Calculations on C on O's site next to Hf on Zr's site in monoclinic ZrO2 (space group P21/c) (charge +1, spin 1/2, on the O site with 3 Zr at a mean 2.09 Å, about C1 symmetry, nucleus: O with 3 Zr at 2.05 to 2.15 Å, 2.75 Å from the atom with the most spin) with r²SCAN on HSE06 geometries yield a spin-up minus spin-down electron count in the atom's Voronoi cell of 0.031 electrons.

With r²SCAN+rVV10 + harmonic transition-state theory on rescaled rev-vdW-DF2 geometries and vibrations, we obtain for C outdiffusion at Rh(211) (stepped surface) (1.4 C/nm², most stable site at 2.15–4.3 Å depth → most stable site at depth ≤ 2.15 Å) (remark: the same calculation in rev-vdW-DF2 missed its lab check; the slab may have a lower magnetic state) a base-10 logarithm of the rate constant in s⁻¹ at 200 °C of -4.3, a base-10 logarithm of the rate constant in s⁻¹ at 300 °C of -1.3 and a base-10 logarithm of the rate constant in s⁻¹ at 400 °C of 0.8.

Calculations on the reaction SiH2I2* → SiHI2* + H* on Si-terminated NbSi2(10-12) precovered with 7.8 CH3 per nm² (1.53 nm² cell) with optB88-vdW//rev-vdW-DF2 (remark: not checked against measurements; the surface itself rearranges; an adsorbed state may be short-lived; it may split as it lands; the layer rearranges into a higher form than its reference, and a lower one may exist; an adsorbate has partly split; may include a further rebuilding of the surface) yield an energy change of the surface reaction, each species adsorbed on its own of -0.13 eV.

With LAK ΔSCF on r²SCAN geometries, we obtain for the nearest metal to an H on metal at an O vacancy holding one H (charge -1; with two electrons trapped on metals) in a-Ga-Zn-O (cation ratio Ga:Zn = 1:1) (remark: not checked against measurements; a learned potential made the glass; some sites may ionize in a larger cell; some sites aren't minima in HSE06; some sites include a lasting rearrangement of the glass) a Zn 2p ΔBE spread (1σ over the 11 selected sites that are Zn) of 0.33 eV.

Calculations on an Al atom (bonded to 3 N of the surface) of reacted AlMe2(OiPr) (split into Al (on N), 2 × CH3 (on Si) and C3H7O (on Si)) on pristine (0001) facet of β-phase Si3N4 (adsorbate coverage of 0.67 per nm²) with r²SCAN ΔSCF on r²SCAN+rVV10 geometries (remark: not checked against measurements; the surface is metastable, as it has a lower form; other products may be lower) yield a ΔEb(Al 2p3/2) relative to the Al site with bonds to O and 2 C in an isolated Me2Al(OiPr) molecule of 0.96 eV, an initial-state part of the Al 2p3/2 shift (relative to Al bonded to O and 2 C in gaseous AlMe2(OiPr)) of 2.66 eV and a final-state (screening) contribution to the Al 2p3/2 core-level binding-energy shift relative to Al bonded to O and 2 C in gaseous AlMe2(OiPr) of -1.70 eV.

Calculations on a shorted capacitor of tetragonal (P4mm) PbZr0.5Ti0.5O3 (001) between Rh-ended RhAl(001) electrodes (17 cation planes thick, ending in PbO, ordered alloy, CsCl-type RhAl strained to fit the film, abrupt single-domain model, planes counted from the interface that the polarization points away from) with r²SCAN+rVV10 (remark: not checked against measurements; the electrode is strained by up to 5.2%) yield a N(EF) in cation plane 13 of 0.00027 per eV per cation, a N(EF) in cation plane 14 of 0.0011 per eV per cation, a N(EF) in cation plane 15 of 0.011 per eV per cation, a N(EF) in cation plane 16 of 0.037 per eV per cation and a N(EF) in cation plane 17 of 0.31 per eV per cation.

With transition-state theory on rev-vdW-DF2 with r²SCAN+rVV10's prefactor, we obtain for an isolated Pd adatom on clean anatase TiO2(101) (remark: the same calculation in r2SCAN+rVV10 missed its lab check on barriers) a k_hop per path along the easiest direction (T = 25 °C) of 3.1e+06 s⁻¹, a k_hop per path along the easiest direction (T = 100 °C) of 6e+07 s⁻¹, a k_hop per path along the easiest direction (T = 250 °C) of 1.8e+09 s⁻¹ and a k_hop per path along the easiest direction (T = 400 °C) of 1.2e+10 s⁻¹.

With HSE06+D3(BJ)//r²SCAN+rVV10, we obtain for Ru_2 cluster on monolayer MoTe2 (lowest total energy among the structures sampled, no cluster-surface reaction) (remark: the same calculation in r2SCAN+rVV10 missed its lab check; rests on an intact structure that is metastable against reacting with the surface; the flat form isn't level) a binding energy per atom relative to free atoms (positive = bound) of 2.79 eV.

Calculations on an adsorbed Ni monomer at a type-B step (triangular microfacet) on Pt(111) with transition-state theory on PBEsol (remark: the same calculation in r2SCAN+rVV10 missed its lab check on barriers; the prefactor is assumed, and may be tenfold off) yield a Γex per path for step descent at 25 °C of 4.8 s⁻¹, a Γex per path for step descent at 100 °C of 1100 s⁻¹, a Γex per path for step descent at 250 °C of 570000 s⁻¹ and a Γex per path for step descent at 400 °C of 1.8e+07 s⁻¹.

Calculations on CdSe (space group F-43m) (in tension along [100], other stresses relaxed) with RPBE (remark: past the first instability in r2SCAN) yield a Cauchy stress at 42.5% tensile strain of 14.1 GPa, a Cauchy stress at 45% tensile strain of 14.4 GPa, a Cauchy stress at 47.5% tensile strain of 14.5 GPa, a Cauchy stress at 50% tensile strain of 14.5 GPa and a Cauchy stress at 52.5% tensile strain of 14.0 GPa.

With r²SCAN + T-matrix and Boltzmann transport, we obtain for a scandium dopant on a zinc site in rhombohedral ZnInGaO4 (space group R3m, #160) (ordered model, q = +1, n_def = 1×10²⁰ cm⁻³, without phonon-carrier scattering) (remark: this method missed its lab check on dopants that give free carriers; the defect's scattering is probably a little low; the real, disordered material conducts heat much less well) an average defect scattering rate of 0.5 THz phonons from the force-constant difference alone of 0.0030 ns⁻¹, an average defect scattering rate of 1 THz phonons from the force-constant difference alone of 0.042 ns⁻¹, an average defect scattering rate of 1.5 THz phonons from the force-constant difference alone of 0.25 ns⁻¹ and an average defect scattering rate of 2 THz phonons from the force-constant difference alone of 0.83 ns⁻¹.

Calculations on gaseous MnI2 (name: manganese diiodide) with binary-encounter-Bethe (BEB) theory on G0W0 levels//ωB97X-D3(BJ) (remark: not checked against measurements) yield a total ionization cross section at an incident electron energy of 10 eV of 0.0481 Å², a total ionization cross section at an incident electron energy of 12 eV of 1.74 Å², a total ionization cross section at an incident electron energy of 15 eV of 4.58 Å², a total ionization cross section at an incident electron energy of 20 eV of 8.14 Å², a total ionization cross section at an incident electron energy of 30 eV of 12.2 Å² and a total ionization cross section at an incident electron energy of 50 eV of 14.4 Å².

With optB88-vdW//rev-vdW-DF2, we obtain for Mo–(CH3)3CN bond scission in surface-bound Mo((CH3)3CN)2Cl2, yielding Mo((CH3)3CN)Cl2* and (CH3)3CN*, on a (110) molybdenum surface with 14.3 coadsorbed Zn atoms per nm² (surface cell area 1.75 nm²) (remark: the same calculation in rev-vdW-DF2 missed its lab check on clean surfaces' barriers; the barrier may be far too high, as the top wasn't joined to the reactant; no saddle, as the path falls straight to the products) a top of the proposed energy profile, with the gas-phase reactant as the zero of energy of -0.49 eV.

With HSE06 on r²SCAN geometries, we obtain for a Zn atom (bonded to 4 O; to 5 O without the defect; 2.56 Å from the defect) at an O vacancy with one H 2.2 Å away (charge -1; as H on metal; the missing O was bonded to 1 Ga and 2 Zn; the metals nearest to the vacant site are In at 1.6 Å, In at 1.8 Å, Ga at 2.5 Å, Zn at 2.6 Å and Zn at 3.2 Å) in non-crystalline In–Ga–Zn oxide with [In]:[Ga]:[Zn] = 2:1:3 (remark: such values missed their lab check; a learned potential made the glass; the structure isn't a minimum in HSE06; metals trap two of the electrons, and in HSE06 such forms are almost never as stable as charge +1; includes a lasting rearrangement of the glass) a ⁶⁷Zn NMR quadrupolar coupling parameter C_Q of 10.9 MHz.

Calculations on the gas-phase abstraction Si(CH3)3(N(CH3)2) + NH2 → Si(CH2)(CH3)2(N(CH3)2) + NH3 with ωB97X-D3(BJ) yield a r(N–H) for the bond formed in the second product of 1.01 angstrom, a N–H Mayer bond order in the second product (new bond) of 1.00 and a Hirshfeld atomic charge of N in the second reaction product of -0.33 e.

With DD-RSH-CAM, we obtain for a platinum dopant on a scandium site in cubic Sc2O3 (space group Ia-3, #206) (Wyckoff 24d, CN = 6 (O), d_avg = 2.12 Å) (remark: spin-orbit coupling matters here, and is left out; less sure for a partly filled d or f shell; the host's gap may be too wide) a (3-/1-) defect level above the top of the valence band of 5.24 eV and a (3-/1-) defect level below the bottom of the conduction band of 2.04 eV.

With rev-vdW-DF2, we obtain for the band of the twist of SiH2 bonded to C and Ge (mixed with the rock of CH3 bonded to Si; one mode per cell) at the reacting site after the step SiH3CH3(g) → SiH2CH3* + H* (at two bonded surface atoms (bare Ge and bare Ge)) on H-terminated Si(110) (apart from the reaction site) (cell area 1.3 nm²) (remark: not checked against measurements; the product may have lower forms) an infrared intensity I⊥ (per cell, field perpendicular to the surface plane) of 0.4 km/mol.

With PBE0-D3(BJ)//ωB97X-D3(BJ), we obtain for the gas-phase ion-pair formation e⁻ + MnCp(CO)2(CNMe) → MnCp(CO)2⁺ + CNMe⁻ (as loosely held pieces) + e⁻ (CNMe: methyl isocyanide) (remark: not checked against measurements; the double hybrid and the other functionals disagree; a ground state's spin is unsure) a thermodynamic threshold energy at 0 K of 9.03 eV.

With HSE06 on r²SCAN geometries, we obtain for an O atom (bonded to 2 Ga and 1 Zn; 3.20 Å from the defect) at interstitial H (charge -1; as a hydroxyl; nearest metals Ga at 2.3 Å, Ga at 2.6 Å, Zn at 2.6 Å, Ga at 2.7 Å and In at 2.9 Å) in non-crystalline In–Ga–Zn oxide with [In]:[Ga]:[Zn] = 3:2:1 (remark: such values missed their lab check; a learned potential made the glass; it may ionize in a larger cell; metals trap two of the electrons, and in HSE06 such forms are almost never as stable as charge +1) a ¹⁷O quadrupolar coupling constant C_Q of 5.15 MHz.

Calculations on PtF6 adsorbed on Si-terminated PtSi(011) (axes b < a < c) precovered with 3.8 CH3 per nm² (surface cell area 1.58 nm²) with rev-vdW-DF2 (remark: an adsorbed state may be short-lived; it may split as it lands) yield a nearest surface Si distance from adsorbate F of 1.68 angstrom and a maximum Pt–F bond distance in the adsorbate of 2.20 angstrom.

Calculations on Be on Al's site next to a vacancy of N in wurtzite AlN (space group P63mc) (charge +1, spin 1/2, about Cs symmetry) with PBEsol on HSE06 geometries yield a N↑ − N↓ summed over all Al atoms of 0.66 electrons, a N↑ − N↓ summed over all Be atoms of 0.05 electrons and a N↑ − N↓ summed over all N atoms of 0.28 electrons.

Calculations on a C atom (bonded to 3 H and N; one of 2 alike) of intact adsorbed HNMe2 on am-HfO2 with a surface F concentration of 6.7 at./nm² (adsorbate coverage of 0.84 per nm²) with r²SCAN ΔSCF on r²SCAN+rVV10 geometries (remark: not checked against measurements; one small patch, and a learned potential made the glass; the surface is metastable, as it has a lower form; a bond of the surface opens) yield a C 1s CLS referenced to C bonded to 3 H and N in free HNMe2 molecule of 0.12 eV, an initial-state part of the C 1s shift (relative to C bonded to 3 H and N in gaseous HNMe2) of 1.21 eV and a final-state (screening) part of the C 1s shift (relative to C bonded to 3 H and N in gaseous HNMe2) of -1.09 eV.

Calculations on the copper interstitial in 2H-MoS2 with DD-RSH-CAM (remark: a lower state may be missing; less sure for a partly filled d or f shell; this method missed its lab check) yield a (0/1+) defect level below the bottom of the conduction band of 0.17 eV.

With ωB97M-V/C-PCM//B3LYP-D4, we obtain for F⁻-assisted Si–Ge bond oxidation by H2O2 in water for the SiH2(OH)-GeH3 cluster model of SiGe (extra explicit H2O: 3, etchant: 1 M and preassociated, oxidation: multistep) (remark: this method missed its lab check) a Gibbs free energy change from the separated reactants to the product complex at 25 °C of -444.1 kJ mol⁻¹.

With ωB97M-V/SMD//B3LYP-D4 with 12 explicit outer waters, we obtain for [WF3(OH)(H2O)2](aq) (triplet state, octahedral geometry) a total intrinsic atomic orbital (IAO) charge on the outer waters of 0.22 e.

Calculations on an O atom (neighbours Ga at 1.82 Å (which has 4 O), Ga at 1.84 Å (4 O), In at 2.24 Å (6 O); 1.98 Å from the defect) at an O vacancy (charge +2; the missing O was bonded to 1 In and 2 Ga; nearest metals Ga at 2.2 Å, Ga at 2.3 Å, In at 2.5 Å, Ga at 2.8 Å and Ga at 3.6 Å) in a-In-Ga-O (cation ratio In:Ga = 1:1) with r²SCAN ΔSCF (remark: not checked against measurements; a learned potential made the glass; without the cell's charged background, about 0.2 eV higher per unit of positive charge) yield an O 1s core-level shift (CLS) from the mean O binding energy in the pristine film of 1.23 eV.

Calculations on an As vacancy near the interface of pseudomorphic In0.5Ga0.5As on InP(001) (6.6 Å into the In0.5Ga0.5As from interface 1, at a site bonded to 2 Ga + 2 In, Fermi level at the VBM of In0.5Ga0.5As, against grey As) with DFT (r2SCAN) (remark: one site in one model; not checked against measurements) yield a defect formation energy E_f for q = +3 of 3.29 eV, a defect formation energy E_f for q = +1 of 2.30 eV, a defect formation energy E_f for q = 0 of 2.82 eV and a defect formation energy E_f for q = -2 of 4.14 eV.

Calculations on the band of the symmetric N-C stretch of CH3 bonded to N (one mode per cell) at the reacting site before the step SiMe3* → SiMe2* + Me* (earlier: SiMe3(NMe2) dissociates at its bond to NMe2) on bare (111)-oriented Al (cell area 1.1 nm²) with rev-vdW-DF2 (remark: not checked against measurements) yield an infrared intensity I⊥ (per cell, field perpendicular to the surface plane) of 18 km/mol.

Calculations on interstitial Ir in Ti2CN (space group I41/amd) (an ordered alloy) with RPBE on r²SCAN geometries (remark: not checked against measurements) yield a dissolution energy of Ir, referenced to bulk Ir of 9.03 eV.

Calculations on an O atom (bonded to 2 In and 2 Zn; 2.84 Å from the defect) at an O vacancy (charge 0; the missing O was bonded to 2 In and 2 Zn; nearest metals In at 1.5 Å, Zn at 1.9 Å, Zn at 2.4 Å, In at 2.5 Å and Zn at 2.9 Å) in a-In-Zn-O (cation ratio In:Zn = 1:2) with LAK on r²SCAN geometries (remark: such values missed their lab check; a learned potential made the glass; includes a lasting rearrangement of the glass) yield a ¹⁷O quadrupolar coupling constant C_Q of -2.29 MHz.

Calculations on cubic SrTiO3:H (Pm-3m) with H_O on 1.23% of O sites, 6.2×10²⁰ cm⁻³ (neutral dopants arranged periodically, fixed undoped r2SCAN cell, without spin-orbit interaction) with DFT (r2SCAN) (remark: the same calculation in HSE06 missed its lab check) yield a calculated change in the gap between the host-like VBM and CBM on doping of 0.094 eV.

Calculations on a Si atom (bonded to 3 C at 1.97 to 2.01 Å; 3.0 Å from the defect's centre; 0.5 Å into the 4H-SiC from the interface at the Si face (0001) of 4H-SiC) at an O vacancy with added H (charge -1; 1.6 Å into the amorphous SiO2 from the interface at the Si face (0001) of 4H-SiC) in a stack of SiO2/4H-SiC structure (polar faces) after nitridation with PBEsol ΔSCF on HSE06 geometries (remark: atoms' shifts narrowly missed their lab check; one small model of the interface; a lower structure may be missing; the frozen core made Si's shifts 12% too large in test molecules) yield a Si 2p XPS peak shift toward higher binding energy relative to the mean line inside defect-free 4H-SiC of -2.02 eV, an initial-state component of the Si 2p binding-energy shift, referenced to the average peak position inside pristine 4H-SiC of -1.91 eV and a screening contribution to the Si 2p binding-energy shift, referenced to the average peak position inside the 4H-SiC without the defect of -0.11 eV.